Calculated properties

ZrTiNi6 in Cmmm; SOGGA; density of states N(E) averaged over approximately EF ± 0.2 eV 0.774 states/eV per atom